Computed values

HSE06 predicts that a sulfur substitutional (S(Si)) in c-elemental silicon (charge +1, spin 1/2, about C3v symmetry, nucleus: Si with 4 Si at 2.35 to 2.37 Å, 2.35 Å from the atom with the most spin, mean of 9 alike) (remark: the isotropic part lacks core polarization) has a principal ²⁹Si hyperfine value (smallest in size) of 5.40 MHz, a principal ²⁹Si hyperfine value (middle in size) of 5.47 MHz and a principal ²⁹Si hyperfine value (largest in size) of 5.93 MHz.
HSE06 predicts that a defect pair of the hydrogen interstitial and an oxygen atom occupying a carbon lattice site (H(i)–O(C)) in 4H-carborundum in P63mc (4H polytype, charge 0, spin 1/2, on the quasi-cubic site of C, about C1 symmetry, nucleus: Si with 4 C at 1.86 to 1.89 Å, 2.93 Å from the atom with the most spin) (remark: this charge is never the stable one; the isotropic part lacks core polarization) has a principal ²⁹Si hyperfine value (smallest in size) of -19.5 MHz, a principal ²⁹Si hyperfine value (middle in size) of -20.0 MHz and a principal ²⁹Si hyperfine value (largest in size) of -26.0 MHz.
HSE06 gives a vanadium atom occupying a silicon lattice site in low quartz (silicon(IV) oxide) (charge -1, spin 1, about C2 symmetry, nucleus: Si with 4 O at 1.58 to 1.63 Å, 3.16 Å from the atom with the most spin, mean of 2 alike, the lower in isotropic coupling's size of 2 such) (remark: the isotropic part lacks core polarization) a principal ²⁹Si hyperfine value (smallest in size) of -4.61 MHz, a principal ²⁹Si hyperfine value (middle in size) of -5.38 MHz and a principal ²⁹Si hyperfine value (largest in size) of -7.23 MHz.
HSE06 gives a defect pair of an oxygen atom occupying a nitrogen lattice site and a magnesium atom occupying a silicon lattice site (O(N)–Mg(Si)) in beta-trisilicon tetranitride (charge +1, spin 1, on the N site with 3 Si at a mean 1.74 Å, about C1 symmetry, nucleus: Si with 4 N at 1.71 to 1.74 Å, 1.74 Å from the atom with the most spin) (remark: the isotropic part lacks core polarization) a principal ²⁹Si hyperfine value (smallest in size) of 13.8 MHz, a principal ²⁹Si hyperfine value (middle in size) of 14.3 MHz and a principal ²⁹Si hyperfine value (largest in size) of 14.5 MHz.